Simulation summary

Within r2SCAN with HSE06 band edges, interstitial Ni in YAG (Y3Al5O12) (Ia-3d) (remark: a lower state may be missing; less sure for a partly filled d or f shell; an unsure finite-size correction; the carriers may be the host's own; a charge may not be stable; the host's gap may be too narrow) is found to have a trap level Et − Ev (+4/+3) of 0.40 eV and a trap depth Ec − Et (+4/+3) of 5.85 eV.
Within DD-RSH-CAM, a lanthanum dopant on an aluminum site in Al₃As₄In (P-43m) (ordered phase of the alloy) (remark: not converged with the cell's size; less sure for a partly filled d or f shell; a charge may not be stable) is found to have a trap level Et − Ev (+1/0) of 0.06 eV and a donor ionization energy (+1/0) of 2.19 eV.
Within r2SCAN, Mn interstitial in a-Si₂N₂O (most stable site in each amorphous cell, cell-averaged) (remark: not checked against measurements; a learned potential made the glass; the guest binds to a flaw of the glass in some cells) is found to have a trap level Et − Ev (+2/+1) of 1.26 eV and a trap level Et − Ev (+1/0) of 1.32 eV.
Within DD-r2SCAN, Ga on Zn's site next to Zn on Ga's site in InGaZnO4 (P2/m) (with its cations ordered, net spin 1 μB at charge +1 and 0 μB at charge 0, in a metastable form at charge 0) is found to have a trap level Et − Ev (+1/0) of 0.91 eV and a donor ionization energy (+1/0) of 3.18 eV.
An antimony dopant on a gallium site in β-gallia (C2/m) (6-fold O-coordinated Ga site, mean distance 2.00 Å, total magnetic moment 1 μB for q = +1 and 0 μB for q = 0) was studied in DD-r2SCAN (remark: one charge is never the lowest (negative U)), where its trap level Et − Ev (+1/0) equals 4.08 eV and its donor ionization energy (+1/0) equals 1.46 eV.
N on O's site next to N on O's site in monoclinic HfO2 (P21/c) (in its lowest form at each charge) was studied in r2SCAN (remark: the spin is unsure; its two charges lie on unlike sites or axes; not checked against measurements), where its trap level Et − Ev (+3/+2) equals 1.34 eV, its d(ET − EV)/dp, +3/+2 level equals 2 meV/GPa and its ∂(E_CBM − ε(+3/+2))/∂P equals 4 meV/GPa.
Within DD-RSH-CAM, a germanium dopant on a tellurium site in rhombohedral bismuth(III) telluride (Wyckoff position 6c, coordinated by 3 Bi and 2 Te at 3.36 Å on average) (remark: spin-orbit coupling matters here, and is left out; may be too deep; this method missed its lab check) is found to have a trap level Et − Ev (−1/−2) of 0.24 eV and a trap depth Ec − Et (−1/−2) of 0.46 eV.
Within r2SCAN, the tantalum interstitial in β-silicon nitride (net spin moment: 2 μB for charge +3, 3 μB for charge +2) (remark: this method missed its lab check) is found to have a trap level Et − Ev (+3/+2) of 0.08 eV and a trap depth Ec − Et (+3/+2) of 4.91 eV.
The potassium interstitial in Al₇BN₈ (Cm) (ordered phase of the alloy) was studied in DD-RSH-CAM (remark: a lower state may be missing; the guest may have taken a host atom's site; the carriers may be the host's own; this method missed its lab check), where its trap level Et − Ev (+1/0) equals 4.28 eV and its donor ionization energy (+1/0) equals 1.62 eV.
Within HSE06, a nitrogen dopant on an oxygen site in zircon-type ZrSiO₄ (μ_tot(q = +2) = 1 μB, μ_tot(q = +1) = 0 μB, q = +2 in a metastable atomic configuration) (remark: one charge is never the lowest (negative U); the same atoms are lower as another defect) is found to have a trap level Et − Ev (+2/+1) of 0.99 eV and a trap depth Ec − Et (+2/+1) of 5.47 eV.
Co interstitial in a-Y₂O₃ (most stable site in each amorphous cell, cell-averaged) was studied in PBEsol on r2SCAN geometries (remark: not checked against measurements; a learned potential made the glass; an electronic state is unsure), where its trap level Et − Ev (+1/0) equals 2.51 eV.
Within DD-RSH-CAM, a platinum dopant on a gallium site in AlGaSb₂ (P-4m2) (ordered phase of the alloy) (remark: spin-orbit coupling matters here, and is left out; less sure for a partly filled d or f shell; a lower state may be missing) is found to have a trap level Et − Ev (+1/0) of 0.14 eV, a donor ionization energy (+1/0) of 1.02 eV, an acceptor ionization energy (0/−1) of 0.49 eV and a trap depth Ec − Et (0/−1) of 0.67 eV.
A palladium dopant on an aluminum site in 2H-aluminum nitride (net spin moment: 1 μB for charge -2, 0 μB for charge -3) was studied in DD-r2SCAN, where its trap level Et − Ev (−2/−3) equals 5.04 eV and its trap depth Ec − Et (−2/−3) equals 1.61 eV.
A zirconium dopant on a tantalum site in LiNbO3-type lithium tantalate was studied in r2SCAN with HSE06 band edges (remark: less sure for a partly filled d or f shell; the host's gap is unsure; this method missed its lab check), where its trap level Et − Ev (+3/−1) equals 1.06 eV and its trap depth Ec − Et (+3/−1) equals 4.38 eV.
A rhodium dopant on a barium site in rhombohedral barium titanium oxide (R3m) was studied in G0W0@r2SCAN + r2SCAN relaxation energies (remark: less sure for a partly filled d or f shell; a charge may not be stable; the host's gap is unsure; a doubtful quasiparticle; not converged with the cell's size; not checked against measurements), where its acceptor ionization energy (0/−1) equals 2.85 eV.
A sulfur dopant on a nitrogen site adjacent to a fluorine dopant on a nitrogen site in alpha-gallium(III) nitride (μ_tot(q = +3) = 0 μB, μ_tot(q = +2) = 1 μB, q = +3 in a metastable atomic configuration) was studied in HSE06 (remark: one charge is never the lowest (negative U); the pair isn't bound at some charges), where its trap level Et − Ev (+3/+2) equals 2.10 eV and its trap depth Ec − Et (+3/+2) equals 1.11 eV.
Within HSE06, a germanium dopant on a zinc site in S₃SeZn₄ (P-43m) (ordered phase of the alloy) (remark: the host's gap may be too narrow) is found to have a trap level Et − Ev (+2/0) of 1.46 eV and a trap depth Ec − Et (+2/0) of 1.57 eV.
Within DD-RSH-CAM, Ir on Ge's site in Ge4Se3S (P-1) (an ordered alloy, on the 2i site with 1 S + 2 Se neighbours at a mean 2.53 Å) (remark: spin-orbit coupling matters here, and is left out; less sure for a partly filled d or f shell; a charge may not be stable) is found to have a trap level Et − Ev (−2/−3) of 1.20 eV and a trap depth Ec − Et (−2/−3) of 0.21 eV.
A lead dopant on a cadmium site in CdMg₃Te₄ (P-43m) (ordered phase of the alloy) was studied in r2SCAN+rVV10 with HSE06 band edges (remark: spin-orbit coupling matters here, and is left out; a charge may not be stable; the host's gap may be too narrow), where its trap level Et − Ev (+2/+1) equals 0.23 eV and its trap depth Ec − Et (+2/+1) equals 2.53 eV.
Within HISS, a substitutional tungsten atom in diamond (carbon) (net spin moment: 1 μB for charge +1, 2 μB for charge 0) (remark: this method missed its lab check) is found to have a trap level Et − Ev (+1/0) of 1.57 eV and a donor ionization energy (+1/0) of 4.45 eV.
A ruthenium dopant on a zinc site in wurtzite zinc(II) oxide (μ_tot(q = +2) = 0 μB, μ_tot(q = +1) = 1 μB, q = +1 in a metastable atomic configuration) was studied in HISS (remark: this method missed its lab check), where its trap level Et − Ev (+2/+1) equals 2.05 eV and its trap depth Ec − Et (+2/+1) equals 1.41 eV.
Within HISS, Si on Al's site next to interstitial H in alpha-Al2O3 (R-3c) (net spin 1 μB at charge +1 and 0 μB at charge 0, in a metastable form at charge 0) (remark: one charge is never the lowest (negative U); this method missed its lab check) is found to have a trap level Et − Ev (+1/0) of 5.15 eV and a donor ionization energy (+1/0) of 4.29 eV.
Within HSE06, a niobium dopant on an indium site in ZB indium(III) phosphide (net spin moment: 0 μB for charge +2, 1 μB for charge +1) is found to have a trap level Et − Ev (+2/+1) of 0.25 eV and a trap depth Ec − Et (+2/+1) of 1.10 eV.
Within HISS, Cd on Ge's site in rutile GeO2 (P42/mnm) (net spin 2 μB at charge 0 and 1 μB at charge -1) (remark: this method missed its lab check) is found to have an acceptor ionization energy (0/−1) of 1.07 eV and a trap depth Ec − Et (0/−1) of 3.97 eV.
Within rev-vdW-DF2, substitutional Lu on the Mo site in freestanding 2H-MoS₂ monolayer (remark: such values missed their lab check) is found to have a trap level Et − Ev (−1/−2) of 1.82 eV, a trap depth Ec − Et (−1/−2) of -0.09 eV and a CTL (-1/-2) w.r.t. vacuum of -4.34 eV.
A copper dopant on a silicon site in sinoite (disilicon dinitride oxide) (net spin moment: 4 μB for charge +1, 3 μB for charge 0) was studied in HSE06, where its trap level Et − Ev (+1/0) equals 0.53 eV and its donor ionization energy (+1/0) equals 6.07 eV.
A palladium dopant on a tungsten site in tungstic oxide (WO₃) (P2₁/c) was studied in DD-RSH-CAM (remark: less sure for a partly filled d or f shell), where its trap level Et − Ev (+1/−1) equals 1.94 eV and its trap depth Ec − Et (+1/−1) equals 1.92 eV.
Within DD-r2SCAN, C on O's site in rutile SnO2 (P42/mnm) (net spin 1 μB at charge +3 and 0 μB at charge +2) (remark: it has rearranged away from the named sites; the same atoms are lower as another defect) is found to have a trap level Et − Ev (+3/+2) of 2.54 eV and a trap depth Ec − Et (+3/+2) of 1.45 eV.
A chromium dopant on a silicon site in β-silicon carbide (net spin moment: 1 μB for charge +1, 2 μB for charge 0) was studied in DD-r2SCAN, where its trap level Et − Ev (+1/0) equals 0.21 eV and its donor ionization energy (+1/0) equals 2.39 eV. Experiment gives SiC (4H, P63mc) a defect level below the conduction band of 0.15 eV (for Cr, donor). Experiment gives SiC (6H, P63mc) a defect level below the conduction band of 0.54 eV (for Cr, donor).
A germanium dopant on a magnesium site in magnesia (MgO) (Fm-3m) (net spin moment: 1 μB for charge +1, 0 μB for charge 0) was studied in DD-r2SCAN (remark: one charge is never the lowest (negative U)), where its trap level Et − Ev (+1/0) equals 4.92 eV and its donor ionization energy (+1/0) equals 3.71 eV.
Within G0W0@r2SCAN + r2SCAN relaxation energies, a hydrogen dopant on a nitrogen site in silicon carbodiimide nitride (Si₂CN₄) (Aea2) (at the 8b Wyckoff position with 1 C nearest neighbours, average distance 1.21 Å) (remark: an unsure finite-size correction; the carriers may be the host's own; a charge may not be stable; the host's gap may be too narrow; not converged with the cell's size; not checked against measurements) is found to have a trap level Et − Ev (−2/−3) of 6.17 eV.
Within HSE06, the hydrogen interstitial in rocksalt lead(II) selenide (Fm-3m) (remark: a charge may not be stable; spin-orbit coupling matters here, and is left out; this method missed its lab check) is found to have a trap level Et − Ev (+1/−1) of 0.67 eV and a trap depth Ec − Et (+1/−1) of 0.05 eV.